Within DFT-PBEsol, MgLu2GeO6 (R3) (-1.2% biaxial strain in the (0001) plane) is found to have an energy relative to the unstrained cell of 3.825 meV/atom and a mean in-plane stress, positive in tension of -4.646 GPa.